Relaxed structures from a DFT study of Ni at the Σ7 (0001) twist grain boundary in hcp Ru

They can include metastable forms and reference structures, such as a clean host or a free molecule. Learned potentials proposed many of the starting structures, and made any amorphous part.

A periodic cell (NiRu251), relaxed in r2SCAN with the first 42 atoms held:
252
Lattice="12.3917 0 0 -6.1959 10.7316 0 0 0 25.8435" pbc="T T T"
Ru 8.261 0 1.094
Ru 2.065 3.577 1.094
Ru -4.131 7.154 1.094
Ru 5.596 0.525 1.155
Ru 2.943 1.006 1.155
Ru 0.365 1.547 1.186
Ru 10.049 2.046 1.155
Ru 7.354 2.487 1.186
Ru 4.674 3.119 1.186
Ru -0.6 4.102 1.155
Ru 9.139 4.584 1.155
Ru 6.561 5.124 1.186
Ru 3.853 5.623 1.155
Ru 1.158 6.065 1.186
Ru -1.523 6.697 1.186
Ru 5.596 7.679 1.155
Ru 2.943 8.161 1.155
Ru 0.365 8.702 1.186
Ru -2.343 9.2 1.155
Ru -5.039 9.642 1.186
Ru 4.674 10.274 1.186
Ru 4.131 0 24.749
Ru 6.796 0.525 24.688
Ru 9.449 1.006 24.688
Ru -0.365 1.547 24.658
Ru 2.343 2.046 24.688
Ru 5.038 2.487 24.658
Ru 7.718 3.119 24.658
Ru -2.065 3.577 24.749
Ru 0.6 4.102 24.688
Ru 3.253 4.584 24.688
Ru 5.831 5.124 24.658
Ru 8.539 5.623 24.688
Ru -1.158 6.065 24.658
Ru 1.522 6.697 24.658
Ru 4.131 7.154 24.749
Ru 6.796 7.679 24.688
Ru -2.943 8.161 24.688
Ru -0.365 8.702 24.658
Ru 2.343 9.2 24.688
Ru 5.038 9.642 24.658
Ru -4.674 10.274 24.658
Ru 4.13 0.001 3.3
Ru 1.485 0.495 3.256
Ru 11.22 1.041 3.255
Ru 8.563 1.528 3.256
Ru 5.881 2.044 3.256
Ru 3.235 2.552 3.257
Ru 0.59 3.076 3.256
Ru -2.066 3.578 3.304
Ru 7.682 4.072 3.255
Ru 5.024 4.617 3.256
Ru 2.367 5.105 3.258
Ru -0.316 5.621 3.255
Ru -2.96 6.128 3.256
Ru 6.786 6.653 3.258
Ru 4.13 7.155 3.3
Ru 1.485 7.649 3.256
Ru -1.172 8.194 3.256
Ru -3.829 8.682 3.257
Ru 5.881 9.198 3.256
Ru 3.235 9.706 3.258
Ru 0.59 10.231 3.257
Ru 8.261 0.001 5.366
Ru 5.605 0.509 5.382
Ru 2.952 1.023 5.382
Ru 0.301 1.534 5.399
Ru 10.029 2.046 5.382
Ru 7.373 2.55 5.399
Ru 4.717 3.072 5.394
Ru 2.065 3.577 5.366
Ru -0.59 4.086 5.382
Ru 9.149 4.601 5.382
Ru 6.498 5.11 5.394
Ru 3.835 5.624 5.382
Ru 1.176 6.127 5.394
Ru -1.479 6.649 5.399
Ru -4.13 7.154 5.366
Ru 5.604 7.664 5.383
Ru 2.953 8.176 5.383
Ru 0.302 8.688 5.394
Ru -2.362 9.2 5.381
Ru -5.019 9.704 5.394
Ru 4.717 10.227 5.394
Ru 1.476 0.506 7.533
Ru 11.209 1.031 7.533
Ru 8.558 1.532 7.545
Ru 5.892 2.045 7.534
Ru 3.239 2.556 7.543
Ru 0.588 3.071 7.545
Ru 7.677 4.086 7.533
Ru 5.018 4.605 7.533
Ru 2.36 5.11 7.545
Ru -0.303 5.617 7.533
Ru -2.956 6.13 7.545
Ru 6.784 6.646 7.545
Ru 1.476 7.66 7.533
Ru -1.179 8.183 7.533
Ru -3.835 8.684 7.543
Ru 5.892 9.2 7.532
Ru 3.242 9.709 7.545
Ru 0.59 10.224 7.543
Ru 4.129 0.001 7.557
Ru 10.325 3.578 7.561
Ru 4.129 7.155 7.561
Ru 8.261 0.001 9.626
Ru 2.063 3.579 9.626
Ru 8.26 7.154 9.626
Ru 5.603 0.504 9.665
Ru 2.957 1.024 9.665
Ru 0.312 1.534 9.668
Ru 10.021 2.068 9.674
Ru 7.366 2.539 9.668
Ru 4.706 3.081 9.669
Ru -0.607 4.07 9.674
Ru 9.17 4.596 9.674
Ru 6.513 5.114 9.664
Ru 3.834 5.626 9.671
Ru 1.169 6.111 9.664
Ru -1.486 6.659 9.668
Ru 5.601 7.664 9.672
Ru 2.954 8.175 9.672
Ru 0.313 8.692 9.669
Ru -2.367 9.204 9.664
Ru -5.023 9.691 9.668
Ru 4.705 10.24 9.664
Ru 1.522 0.458 11.737
Ru 11.223 1.092 11.737
Ru 5.828 2.03 11.738
Ru 7.72 4.043 11.737
Ru 5.062 4.664 11.737
Ru -0.364 5.601 11.738
Ru 1.504 7.591 11.737
Ru -1.161 8.246 11.737
Ru 5.818 9.211 11.739
Ru 4.129 0.001 11.824
Ru 8.529 1.534 11.77
Ru 3.233 2.572 11.768
Ru 0.601 3.045 11.769
Ni -2.067 3.578 11.828
Ru 2.337 5.108 11.768
Ru -2.939 6.154 11.77
Ru 6.797 6.628 11.768
Ru 4.13 7.156 11.831
Ru -3.848 8.671 11.768
Ru 3.251 9.73 11.767
Ru 0.608 10.222 11.768
Ru 2.072 3.582 14.019
Ru 8.258 7.157 14.019
Ru 2.069 10.726 14.019
Ru 10.873 0.466 14.112
Ru 1.161 1.091 14.104
Ru 3.859 1.53 14.076
Ru 6.564 2.028 14.103
Ru 9.153 2.582 14.056
Ru -0.615 3.056 14.056
Ru 4.674 4.033 14.105
Ru 7.363 4.662 14.112
Ru -2.336 5.093 14.056
Ru 0.361 5.603 14.111
Ru 2.944 6.15 14.077
Ru 5.595 6.626 14.077
Ru -1.521 7.613 14.104
Ru 1.159 8.247 14.105
Ru 3.859 8.685 14.076
Ru 6.567 9.183 14.105
Ru -3.251 9.729 14.077
Ru -0.601 10.203 14.077
Ru 4.133 0.001 16.218
Ru 6.79 0.502 16.176
Ru 9.433 1.032 16.171
Ru -0.312 1.54 16.171
Ru 2.371 2.051 16.176
Ru 5.029 2.539 16.174
Ru 7.689 3.08 16.171
Ru -2.063 3.578 16.217
Ru 0.59 4.074 16.172
Ru 3.239 4.604 16.176
Ru 5.883 5.111 16.174
Ru 8.573 5.628 16.172
Ru -1.173 6.113 16.171
Ru 1.488 6.662 16.173
Ru 4.133 7.155 16.219
Ru 6.79 7.655 16.176
Ru -2.957 8.181 16.176
Ru -0.312 8.688 16.175
Ru 2.372 9.206 16.176
Ru 5.029 9.693 16.173
Ru -4.709 10.238 16.174
Ru 8.263 0 18.284
Ru 10.914 0.505 18.307
Ru 1.178 1.028 18.312
Ru 3.836 1.532 18.301
Ru 6.499 2.044 18.312
Ru 9.151 2.555 18.299
Ru -0.591 3.068 18.3
Ru 2.067 3.578 18.284
Ru 4.719 4.082 18.312
Ru 7.375 4.605 18.307
Ru -2.36 5.107 18.3
Ru 0.303 5.621 18.307
Ru 2.954 6.131 18.301
Ru 5.607 6.645 18.302
Ru -4.129 7.155 18.284
Ru -1.478 7.659 18.312
Ru 1.178 8.182 18.312
Ru 3.836 8.686 18.302
Ru 6.498 9.199 18.312
Ru -3.242 9.709 18.3
Ru -0.59 10.222 18.301
Ru 4.132 0 20.478
Ru 6.788 0.509 20.46
Ru 9.44 1.023 20.462
Ru -0.3 1.534 20.45
Ru 2.363 2.046 20.461
Ru 5.021 2.55 20.451
Ru 7.677 3.072 20.45
Ru -2.064 3.577 20.478
Ru 0.592 4.087 20.461
Ru 3.244 4.601 20.462
Ru 5.896 5.111 20.45
Ru 8.559 5.623 20.461
Ru -1.176 6.127 20.45
Ru 1.479 6.649 20.45
Ru 4.132 7.154 20.479
Ru 6.788 7.663 20.461
Ru -2.952 8.177 20.461
Ru -0.301 8.688 20.451
Ru 2.364 9.201 20.462
Ru 5.02 9.705 20.45
Ru -4.716 10.227 20.451
Ru 8.261 -0.001 22.545
Ru 2.065 3.577 22.544
Ru -4.131 7.154 22.545
Ru 10.906 0.494 22.588
Ru 1.171 1.039 22.588
Ru 3.827 1.527 22.587
Ru 6.51 2.043 22.588
Ru 9.155 2.551 22.587
Ru -0.591 3.076 22.587
Ru 4.71 4.071 22.588
Ru 7.367 4.616 22.588
Ru -2.369 5.104 22.587
Ru 0.314 5.62 22.588
Ru 2.959 6.128 22.587
Ru 5.605 6.653 22.587
Ru -1.486 7.648 22.588
Ru 1.171 8.193 22.588
Ru 3.827 8.681 22.587
Ru 6.51 9.197 22.588
Ru -3.237 9.705 22.587
Ru -0.591 10.23 22.587

A periodic cell (NiRu251), relaxed in r2SCAN with the first 42 atoms held:
252
Lattice="12.3917 0 0 -6.1959 10.7316 0 0 0 25.8435" pbc="T T T"
Ru 8.261 0 1.094
Ru 2.065 3.577 1.094
Ru -4.131 7.154 1.094
Ru 5.596 0.525 1.155
Ru 2.943 1.006 1.155
Ru 0.365 1.547 1.186
Ru 10.049 2.046 1.155
Ru 7.354 2.487 1.186
Ru 4.674 3.119 1.186
Ru -0.6 4.102 1.155
Ru 9.139 4.584 1.155
Ru 6.561 5.124 1.186
Ru 3.853 5.623 1.155
Ru 1.158 6.065 1.186
Ru -1.523 6.697 1.186
Ru 5.596 7.679 1.155
Ru 2.943 8.161 1.155
Ru 0.365 8.702 1.186
Ru -2.343 9.2 1.155
Ru -5.039 9.642 1.186
Ru 4.674 10.274 1.186
Ru 4.131 0 24.749
Ru 6.796 0.525 24.688
Ru 9.449 1.006 24.688
Ru -0.365 1.547 24.658
Ru 2.343 2.046 24.688
Ru 5.038 2.487 24.658
Ru 7.718 3.119 24.658
Ru -2.065 3.577 24.749
Ru 0.6 4.102 24.688
Ru 3.253 4.584 24.688
Ru 5.831 5.124 24.658
Ru 8.539 5.623 24.688
Ru -1.158 6.065 24.658
Ru 1.522 6.697 24.658
Ru 4.131 7.154 24.749
Ru 6.796 7.679 24.688
Ru -2.943 8.161 24.688
Ru -0.365 8.702 24.658
Ru 2.343 9.2 24.688
Ru 5.038 9.642 24.658
Ru -4.674 10.274 24.658
Ru 4.132 0.004 3.299
Ru 1.487 0.497 3.255
Ru 11.221 1.043 3.256
Ru 8.565 1.531 3.263
Ru 5.883 2.047 3.256
Ru 3.237 2.554 3.256
Ru 0.592 3.08 3.257
Ru -2.065 3.581 3.301
Ru 7.683 4.075 3.255
Ru 5.027 4.62 3.255
Ru 2.369 5.108 3.257
Ru -0.313 5.624 3.262
Ru -2.957 6.131 3.256
Ru 6.788 6.655 3.261
Ru 4.132 7.157 3.3
Ru 1.487 7.652 3.255
Ru -1.17 8.196 3.256
Ru -3.827 8.684 3.257
Ru 5.882 9.201 3.256
Ru 3.237 9.71 3.257
Ru 0.593 10.233 3.257
Ru 8.265 0.007 5.368
Ru 5.61 0.516 5.381
Ru 2.956 1.028 5.381
Ru 0.306 1.539 5.396
Ru 10.035 2.053 5.387
Ru 7.374 2.557 5.395
Ru 4.721 3.077 5.394
Ru 2.068 3.583 5.365
Ru -0.588 4.089 5.385
Ru 9.153 4.605 5.386
Ru 6.5 5.114 5.395
Ru 3.841 5.628 5.381
Ru 1.18 6.132 5.395
Ru -1.477 6.658 5.394
Ru -4.124 7.161 5.368
Ru 5.609 7.668 5.383
Ru 2.957 8.182 5.38
Ru 0.305 8.692 5.392
Ru -2.359 9.207 5.384
Ru -5.015 9.707 5.393
Ru 4.72 10.235 5.393
Ru 1.485 0.509 7.532
Ru 11.22 1.04 7.532
Ru 8.557 1.54 7.546
Ru 5.899 2.055 7.532
Ru 3.243 2.566 7.543
Ru 0.595 3.077 7.541
Ru 7.695 4.095 7.519
Ru 5.025 4.612 7.532
Ru 2.371 5.119 7.542
Ru -0.296 5.632 7.533
Ru -2.947 6.124 7.53
Ru 6.791 6.654 7.544
Ru 1.485 7.669 7.53
Ru -1.174 8.193 7.532
Ru -3.828 8.694 7.541
Ru 5.896 9.21 7.53
Ru 3.247 9.719 7.542
Ru 0.594 10.229 7.544
Ru 4.14 0.014 7.56
Ru -2.078 3.6 7.553
Ru 4.135 7.163 7.558
Ru 8.268 0.008 9.625
Ru 2.061 3.59 9.623
Ru -4.115 7.153 9.619
Ru 5.62 0.524 9.669
Ru 2.968 1.039 9.664
Ru 0.322 1.546 9.668
Ru 10.026 2.074 9.664
Ru 7.378 2.561 9.675
Ru 4.719 3.093 9.669
Ru -0.598 4.091 9.662
Ni 9.175 4.619 9.652
Ru 6.54 5.12 9.667
Ru 3.851 5.635 9.667
Ru 1.182 6.127 9.665
Ru -1.486 6.665 9.665
Ru 5.608 7.669 9.664
Ru 2.968 8.192 9.666
Ru 0.314 8.688 9.667
Ru -2.359 9.216 9.666
Ru -5.014 9.691 9.665
Ru 4.712 10.264 9.667
Ru 1.534 0.464 11.733
Ru 11.241 1.111 11.736
Ru 5.845 2.048 11.743
Ru 7.775 4.076 11.721
Ru 5.06 4.683 11.738
Ru -0.349 5.625 11.726
Ru 1.531 7.623 11.736
Ru -1.149 8.259 11.739
Ru 5.838 9.203 11.733
Ru 4.143 0.017 11.825
Ru 8.546 1.541 11.762
Ru 3.258 2.584 11.767
Ru 0.605 3.068 11.762
Ru -2.052 3.593 11.846
Ru 2.356 5.12 11.761
Ru -2.946 6.142 11.755
Ru 6.797 6.65 11.756
Ru 4.14 7.163 11.829
Ru -3.846 8.696 11.761
Ru 3.262 9.741 11.77
Ru 0.606 10.214 11.765
Ru 2.06 3.564 14.014
Ru 8.266 7.134 13.997
Ru 2.062 10.718 14.016
Ru 10.861 0.436 14.105
Ru 1.149 1.073 14.105
Ru 3.842 1.519 14.076
Ru 6.555 2.009 14.11
Ru 9.13 2.554 14.078
Ru -0.616 3.033 14.058
Ru 4.661 4.016 14.103
Ru 7.335 4.63 14.09
Ru -2.355 5.096 14.074
Ru 0.356 5.591 14.103
Ru 2.939 6.136 14.077
Ru 5.588 6.611 14.072
Ru -1.53 7.591 14.1
Ru 1.15 8.227 14.108
Ru 3.846 8.673 14.078
Ru 6.552 9.166 14.105
Ru -3.258 9.711 14.073
Ru -0.609 10.189 14.073
Ru 6.781 0.486 16.179
Ru 9.428 1.013 16.175
Ru -0.321 1.521 16.175
Ru 2.361 2.038 16.174
Ru 5.018 2.525 16.174
Ru 7.676 3.068 16.174
Ru 10.321 3.566 16.218
Ru 0.584 4.064 16.176
Ru 3.23 4.591 16.174
Ru 5.876 5.097 16.173
Ru 8.553 5.612 16.169
Ru -1.177 6.101 16.172
Ru 1.479 6.646 16.174
Ru 4.127 7.142 16.218
Ru 6.782 7.64 16.175
Ru -2.965 8.165 16.171
Ru -0.322 8.675 16.175
Ru 2.362 9.192 16.176
Ru 5.02 9.679 16.175
Ru -4.716 10.223 16.172
Ru -2.07 10.719 16.217
Ru 10.908 0.495 18.314
Ru 1.171 1.017 18.311
Ru 3.828 1.521 18.3
Ru 6.492 2.033 18.312
Ru 9.144 2.544 18.301
Ru -0.596 3.057 18.3
Ru 2.06 3.568 18.284
Ru 4.712 4.073 18.311
Ru 7.367 4.595 18.311
Ru -2.368 5.098 18.3
Ru 0.296 5.61 18.313
Ru 2.948 6.122 18.3
Ru 5.6 6.634 18.301
Ru 8.257 7.143 18.281
Ru -1.485 7.649 18.31
Ru 1.171 8.171 18.312
Ru 3.829 8.675 18.301
Ru 6.493 9.187 18.312
Ru -3.248 9.698 18.3
Ru -0.597 10.212 18.302
Ru 2.061 10.721 18.284
Ru 7.672 3.066 20.449
Ru -1.18 6.121 20.449
Ru -4.719 10.219 20.45
Ru 6.784 0.503 20.461
Ru 9.436 1.016 20.461
Ru -0.304 1.527 20.45
Ru 2.359 2.04 20.461
Ru 5.016 2.543 20.45
Ru 10.324 3.571 20.478
Ru 0.589 4.08 20.461
Ru 3.24 4.593 20.461
Ru 5.892 5.104 20.45
Ru 8.555 5.617 20.461
Ru 1.476 6.643 20.45
Ru 4.128 7.148 20.478
Ru 6.785 7.657 20.46
Ru -2.956 8.171 20.461
Ru -0.305 8.681 20.45
Ru 2.359 9.194 20.461
Ru 5.016 9.697 20.451
Ru -2.068 10.725 20.478
Ru 2.063 3.573 22.545
Ru 8.259 7.15 22.544
Ru 2.063 10.728 22.545
Ru 10.904 0.491 22.588
Ru 1.169 1.036 22.588
Ru 3.825 1.523 22.587
Ru 6.509 2.04 22.588
Ru 9.153 2.547 22.587
Ru -0.594 3.072 22.586
Ru 4.708 4.068 22.588
Ru 7.365 4.612 22.588
Ru -2.371 5.1 22.587
Ru 0.312 5.617 22.588
Ru 2.957 6.125 22.587
Ru 5.603 6.65 22.587
Ru -1.488 7.645 22.588
Ru 1.169 8.19 22.588
Ru 3.825 8.677 22.587
Ru 6.509 9.194 22.588
Ru -3.239 9.702 22.587
Ru -0.594 10.227 22.586

A periodic cell (NiRu251), relaxed in r2SCAN with the first 42 atoms held:
252
Lattice="12.3917 0 0 -6.1959 10.7316 0 0 0 25.8435" pbc="T T T"
Ru 8.261 0 1.094
Ru 2.065 3.577 1.094
Ru -4.131 7.154 1.094
Ru 5.596 0.525 1.155
Ru 2.943 1.006 1.155
Ru 0.365 1.547 1.186
Ru 10.049 2.046 1.155
Ru 7.354 2.487 1.186
Ru 4.674 3.119 1.186
Ru -0.6 4.102 1.155
Ru 9.139 4.584 1.155
Ru 6.561 5.124 1.186
Ru 3.853 5.623 1.155
Ru 1.158 6.065 1.186
Ru -1.523 6.697 1.186
Ru 5.596 7.679 1.155
Ru 2.943 8.161 1.155
Ru 0.365 8.702 1.186
Ru -2.343 9.2 1.155
Ru -5.039 9.642 1.186
Ru 4.674 10.274 1.186
Ru 4.131 0 24.749
Ru 6.796 0.525 24.688
Ru 9.449 1.006 24.688
Ru -0.365 1.547 24.658
Ru 2.343 2.046 24.688
Ru 5.038 2.487 24.658
Ru 7.718 3.119 24.658
Ru -2.065 3.577 24.749
Ru 0.6 4.102 24.688
Ru 3.253 4.584 24.688
Ru 5.831 5.124 24.658
Ru 8.539 5.623 24.688
Ru -1.158 6.065 24.658
Ru 1.522 6.697 24.658
Ru 4.131 7.154 24.749
Ru 6.796 7.679 24.688
Ru -2.943 8.161 24.688
Ru -0.365 8.702 24.658
Ru 2.343 9.2 24.688
Ru 5.038 9.642 24.658
Ru -4.674 10.274 24.658
Ru 4.131 0.005 3.306
Ru 1.487 0.498 3.256
Ru 11.222 1.043 3.255
Ru 8.564 1.532 3.257
Ru 5.881 2.046 3.255
Ru 3.237 2.554 3.257
Ru 0.592 3.079 3.258
Ru -2.065 3.581 3.299
Ru 7.682 4.075 3.26
Ru 5.024 4.62 3.255
Ru 2.368 5.108 3.263
Ru -0.314 5.624 3.255
Ru -2.96 6.132 3.257
Ru 6.788 6.656 3.256
Ru 4.131 7.157 3.3
Ru 1.486 7.652 3.255
Ru -1.171 8.198 3.256
Ru -3.827 8.686 3.257
Ru 5.881 9.202 3.256
Ru 3.236 9.709 3.257
Ru 0.591 10.234 3.258
Ru 8.264 0.007 5.367
Ru 5.609 0.516 5.386
Ru 2.952 1.031 5.386
Ru 0.304 1.539 5.397
Ru 10.031 2.053 5.381
Ru 7.374 2.552 5.396
Ru 4.719 3.078 5.397
Ru 2.066 3.581 5.369
Ru -0.588 4.093 5.381
Ru 9.15 4.605 5.383
Ru 6.498 5.12 5.394
Ru 3.838 5.631 5.385
Ru 1.179 6.132 5.395
Ru -1.477 6.656 5.391
Ru -4.13 7.159 5.365
Ru 5.606 7.67 5.383
Ru 2.955 8.181 5.381
Ru 0.303 8.696 5.394
Ru -2.359 9.209 5.385
Ru -5.015 9.711 5.393
Ru 4.719 10.233 5.392
Ru 1.481 0.518 7.532
Ru 11.212 1.04 7.532
Ru 8.559 1.54 7.54
Ru 5.884 2.064 7.519
Ru 3.261 2.57 7.533
Ru 0.593 3.076 7.543
Ru 7.677 4.092 7.532
Ru 5.017 4.599 7.522
Ru 2.362 5.12 7.544
Ru -0.301 5.633 7.529
Ru -2.951 6.143 7.541
Ru 6.786 6.657 7.541
Ru 1.477 7.673 7.532
Ru -1.176 8.193 7.531
Ru -3.833 8.692 7.544
Ru 5.899 9.212 7.532
Ru 3.246 9.715 7.543
Ru 0.593 10.236 7.543
Ru 4.132 0.011 7.564
Ru -2.06 3.588 7.559
Ru 4.133 7.163 7.558
Ru 8.265 0.015 9.624
Ni 4.707 3.113 9.644
Ru 2.08 3.586 9.623
Ru 8.257 7.156 9.623
Ru 5.603 0.528 9.673
Ru 2.973 1.053 9.671
Ru 0.318 1.546 9.67
Ru 10.014 2.065 9.666
Ru 7.359 2.555 9.664
Ru -0.575 4.09 9.665
Ru 9.162 4.618 9.663
Ru 6.506 5.117 9.665
Ru 3.834 5.63 9.665
Ru 1.171 6.13 9.666
Ru -1.483 6.675 9.668
Ru 5.606 7.671 9.668
Ru 2.966 8.181 9.663
Ru 0.311 8.718 9.669
Ru -2.365 9.216 9.666
Ru -5.013 9.716 9.666
Ru 4.713 10.251 9.666
Ru 1.53 0.479 11.736
Ru 11.23 1.106 11.736
Ru 5.81 2.094 11.716
Ru 7.726 4.055 11.728
Ru 5.039 4.663 11.72
Ru -0.36 5.626 11.737
Ru 1.517 7.636 11.732
Ru -1.157 8.266 11.74
Ru 5.84 9.207 11.735
Ru 4.136 0.007 11.825
Ru 8.537 1.547 11.766
Ru 3.295 2.622 11.767
Ru 0.6 3.068 11.765
Ru -2.056 3.59 11.825
Ru 2.339 5.126 11.76
Ru -2.938 6.164 11.769
Ru 6.796 6.642 11.761
Ru 4.131 7.17 11.825
Ru -3.853 8.696 11.765
Ru 3.259 9.732 11.765
Ru 0.597 10.23 11.767
Ru 2.069 3.556 13.998
Ru 8.261 7.14 14.015
Ru 2.069 10.714 14.011
Ru 10.868 0.44 14.105
Ru 1.148 1.067 14.107
Ru 3.838 1.515 14.072
Ru 6.554 1.997 14.08
Ru 9.141 2.556 14.077
Ru -0.606 3.035 14.074
Ru 4.67 4.018 14.103
Ru 7.351 4.647 14.105
Ru -2.348 5.096 14.076
Ru 0.362 5.59 14.108
Ru 2.939 6.135 14.079
Ru 5.586 6.6 14.063
Ru -1.526 7.591 14.105
Ru 1.154 8.223 14.11
Ru 3.85 8.672 14.075
Ru 6.555 9.166 14.109
Ru -3.254 9.708 14.079
Ru -0.608 10.187 14.075
Ru 6.784 0.487 16.173
Ru 9.43 1.012 16.174
Ru -0.318 1.521 16.178
Ru 2.363 2.038 16.175
Ru 5.024 2.523 16.164
Ru 7.677 3.065 16.167
Ru 10.323 3.564 16.217
Ru 0.589 4.064 16.178
Ru 3.234 4.589 16.173
Ru 5.878 5.095 16.174
Ru 8.56 5.614 16.175
Ru -1.173 6.101 16.176
Ru 1.483 6.645 16.176
Ru 4.129 7.14 16.217
Ru 6.783 7.639 16.175
Ru -2.961 8.166 16.175
Ru -0.318 8.674 16.178
Ru 2.365 9.192 16.176
Ru 5.022 9.678 16.176
Ru -4.713 10.222 16.175
Ru -2.068 10.719 16.216
Ru 10.909 0.494 18.312
Ru 1.174 1.016 18.312
Ru 3.831 1.521 18.298
Ru 6.494 2.032 18.308
Ru 9.144 2.543 18.299
Ru -0.594 3.057 18.302
Ru 2.063 3.566 18.283
Ru 4.715 4.07 18.31
Ru 7.37 4.591 18.31
Ru -2.365 5.098 18.3
Ru 0.299 5.609 18.313
Ru 2.951 6.12 18.301
Ru 5.602 6.633 18.3
Ru 8.258 7.144 18.284
Ru -1.482 7.648 18.313
Ru 1.174 8.171 18.313
Ru 3.831 8.674 18.301
Ru 6.494 9.186 18.312
Ru -3.245 9.698 18.3
Ru -0.594 10.212 18.302
Ru 2.062 10.721 18.283
Ru 5.017 2.543 20.449
Ru 7.673 3.065 20.449
Ru 5.893 5.103 20.45
Ru 1.478 6.642 20.449
Ru 6.786 0.503 20.461
Ru 9.437 1.016 20.461
Ru -0.303 1.526 20.45
Ru 2.361 2.039 20.461
Ru 10.325 3.57 20.478
Ru 0.59 4.079 20.461
Ru 3.242 4.593 20.461
Ru 8.556 5.616 20.461
Ru -1.179 6.12 20.451
Ru 4.129 7.147 20.478
Ru 6.785 7.656 20.461
Ru -2.955 8.17 20.462
Ru -0.303 8.681 20.451
Ru 2.361 9.194 20.461
Ru 5.017 9.697 20.45
Ru -4.718 10.219 20.451
Ru -2.067 10.725 20.478
Ru 2.064 3.573 22.544
Ru 8.26 7.15 22.545
Ru 2.064 10.727 22.545
Ru 10.905 0.491 22.588
Ru 1.17 1.035 22.588
Ru 3.826 1.523 22.586
Ru 6.509 2.039 22.587
Ru 9.154 2.547 22.588
Ru -0.593 3.072 22.587
Ru 4.709 4.068 22.588
Ru 7.365 4.612 22.588
Ru -2.37 5.1 22.587
Ru 0.313 5.617 22.588
Ru 2.958 6.124 22.587
Ru 5.603 6.649 22.586
Ru -1.487 7.645 22.588
Ru 1.169 8.19 22.588
Ru 3.826 8.677 22.587
Ru 6.509 9.194 22.588
Ru -3.238 9.702 22.587
Ru -0.593 10.227 22.586
